With LAK on r²SCAN geometries, we obtain for an In atom (bonded to 5 O; to 6 O without the defect; 2.57 Å from the defect) at an O vacancy holding two H (charge +2; as one H on metal and a hydroxyl; the missing O was bonded to 1 In, 1 Ga and 2 Zn; nearest metals Ga at 1.9 Å, Zn at 2.1 Å, Zn at 2.5 Å, In at 2.6 Å and Ga at 3.5 Å) in non-crystalline InGaZnO4 formed by cooling at 3 kelvin per picosecond (remark: such values missed their lab check, which had only other elements; a learned potential made the glass; includes a lasting rearrangement of the glass) a ¹¹⁵In quadrupolar coupling constant C_Q of -432 MHz.

Calculations on an F atom (in F2N; bonded to N; accepting an H bond from O) of reacted NF3 (split into F2N (on Ti) and F (on Ti)) on TiN(111), with a full layer of O in the places of the next N, and H on one O in three (coverage 1.08 per nm²) with r²SCAN ΔSCF on r²SCAN+rVV10 geometries (remark: not checked against measurements; an idealized termination; other products may be lower) yield a F 1s binding energy shift relative to F bonded to N in gas-phase NF3 (work function of the adsorbate-free surface added) of -4.85 eV, a F 1s XPS shift due to initial-state effects, relative to N-bound F in NF3 vapor, after adding the work function of the surface without adsorbate of -1.57 eV and an electronic relaxation part of the work-function-corrected fluorine 1s XPS shift vs. F attached to N in NF3 vapour (Φ of the adsorbate-free surface added) of -3.28 eV.

With ωB97M-V/SMD//B3LYP-D4 with no outer waters, we obtain for the aqueous conversion of [Mn(C2H4O7P2)(H2O)4]²⁻ (octahedral, sextet, ligand bound by 2 phosphoryl O, protonated at alcohol O) to [Mn(C2H4O7P2)(H2O)3]²⁻ (trigonal bipyramidal, sextet, ligand bound by 2 phosphoryl O, protonated at alcohol O) (balanced by liquid water; ligand, in any protonation state: 1-hydroxyethane-1,1-diphosphonate) (remark: not checked against measurements) a change in standard Gibbs free energy at 25 °C of 9.7 kJ/mol.

With PBE0-D3(BJ)//ωB97X-D3(BJ), we obtain for the gas-phase ion-pair formation e⁻ + BCl(OEt) → BCl⁻ + OEt⁺ (rearranged) + e⁻ (remark: not checked against measurements) a reaction threshold energy from thermochemistry at 0 K of 10.55 eV.

Calculations on a substitutional Co atom in face-centered cubic Pt with RPBE (remark: the same calculation in PBEsol missed its lab check) yield a one third of the trace of the isotropic elastic dipole tensor, Tr(P)/3 (positive if the defect expands the lattice) of -4.8 eV.

Calculations on Pca2₁ HfO2 with Ba on 3.12% and Nb on 6.25% of the cation sites (unstressed, one Hf29Nb2BaO64 special quasi-random structure, single-domain, long axis labelled 1, positive 3 along the polarization relative to the fluorite parent phase) with HSE06 (remark: not checked against measurements) yield a piezoelectric coefficient e33 of -1.43 C/m2, a piezoelectric coefficient e31 of -2.44 C/m2, a piezoelectric coefficient e32 of -1.57 C/m2, a piezoelectric coefficient e15 of -0.31 C/m2 and a piezoelectric coefficient e24 of 0.67 C/m2.

With r²SCAN+rVV10, we obtain for Pca2₁ ZrO2 with 6.25% Sc on cation sites, compensated by vacancies on 1.56% of O sites (coherent with the (001) plane of the polar phase at 0% biaxial strain, in its own most stable orientation, one SQS supercell (Zr30Sc2O63)) (remark: not checked against measurements) a ΔE relative to the polar Pca2_1 film of 0.0 meV per formula unit.

With r²SCAN+rVV10 on rev-vdW-DF2 geometries, we obtain for an ordered monolayer of the alcohol C12H26O (R-OH → RO* + H*, R = dodecyl, H* on a surface anion) on clean TiO2 anatase (101) (areal density 2.58 nm⁻², 1-molecule supercell) (remark: not checked against measurements; protons moved, so the layer isn't quite the equation's product) a SAM formation energy per molecule vs the unfunctionalized surface and gas-phase precursor (negative if exothermic) of -2.01 eV.

Calculations on the transition state of the gas-phase ligand exchange Pt(CH3)2(cod) + AlCl3 → Pt(CH3)(cod)Cl + Al(CH3)Cl2 (singlet path; cod: 1,5-cyclooctadiene) with ωB97X-D3(BJ) yield an absolute frequency of the imaginary mode of 68 cm^-1 and a sum of Hirshfeld charges on the atoms of the first reactant of 0.34 e.

Calculations on Cd-doped wurtzite ZnO with Cd on 4.17% of cation sites (zero pressure, one Zn46Cd2O48 SQS, single-domain state) with PBEsol (remark: not checked against measurements) yield a stiffness coefficient C11 of 198 GPa, a stiffness coefficient C12 of 123 GPa, a stiffness coefficient C13 of 109 GPa, a stiffness coefficient C33 of 211 GPa and a stiffness coefficient C44 of 35 GPa.

Calculations on SiClCH3* → CH3* + SiCl* on Ir(111) with harmonic transition-state theory on rev-vdW-DF2 (remark: this method missed its lab check on barriers) yield a log10 of the rate constant of the forward reaction in s⁻¹ at 200 °C of 5.9, a log10 of the rate constant of the forward reaction in s⁻¹ at 300 °C of 7.0, a log10 of the rate constant of the forward reaction in s⁻¹ at 400 °C of 7.8 and a log10 of the reverse reaction rate per site in s⁻¹ at unit coverages and 300 °C of 6.3.

With B2GP-PLYP-D3(BJ)//ωB97X-D3(BJ), we obtain for the gas-phase dissociative electron attachment e⁻ + Sn(nBu)Cl2 → SnCl2 + nBu⁻ (remark: not checked against measurements) a reaction threshold energy from thermochemistry at 0 K of 0.97 eV.

With LAK on r²SCAN geometries, we obtain for an O atom (bonded to 1 In, 2 Ga and 1 Zn; 3.31 Å from the defect) at an O vacancy holding one H (charge -1; as H on metal; the missing O was bonded to 2 Ga and 1 Zn; nearest metals Zn at 1.2 Å, Ga at 1.8 Å, Ga at 2.2 Å, Zn at 3.1 Å and Zn at 3.6 Å) in non-crystalline In–Ga–Zn oxide with [In]:[Ga]:[Zn] = 1:3:2 (remark: such values missed their lab check; a learned potential made the glass; metals trap two of the electrons, and in HSE06 such forms are almost never as stable as charge +1; includes a lasting rearrangement of the glass) a C_Q(¹⁷O) of 2.68 MHz.

With r²SCAN+rVV10, we obtain for gaseous Ga(CH3)3 a dimerization energy per dimer, negative if bound of -0.46 eV.

With HSE06 on r²SCAN geometries, we obtain for an O atom (neighbours Ga at 1.84 Å (which has 4 O), Zn at 1.94 Å (4 O), In at 2.06 Å (5 O); 2.62 Å from the defect) at an O vacancy (charge +1; the missing O was bonded to 1 In, 1 Ga and 2 Zn; nearest metals Zn at 2.2 Å, Ga at 2.3 Å, In at 2.5 Å, Zn at 2.7 Å and Zn at 2.9 Å) in non-crystalline In–Ga–Zn oxide with [In]:[Ga]:[Zn] = 1:1:2 (remark: not checked against measurements; a learned potential made the glass; this form is never the stable one in HSE06) a ¹⁷O a_iso of -68.3 MHz, a smallest-magnitude principal value of the ¹⁷O hyperfine tensor of -59.8 MHz, a principal ¹⁷O HFCC (middle in magnitude) of -60.1 MHz and a ¹⁷O hyperfine coupling A_zz (largest-magnitude principal value) of -85.1 MHz.

Calculations on an O atom (bonded to 3 In and 1 Zn; 2.77 Å from the defect) (the 2nd highest in coupling of 3 such) at interstitial H (charge -1; as H on metal; nearest metals In at 2.0 Å, In at 2.0 Å, Zn at 2.4 Å, Zn at 2.8 Å and In at 3.6 Å) in amorphous In-Ga-Zn oxide (In:Ga:Zn = 5:1:3) with HSE06 on r²SCAN geometries (remark: such values missed their lab check; a learned potential made the glass; usually not the lowest form at this charge) yield a C_Q(¹⁷O) of 2.61 MHz.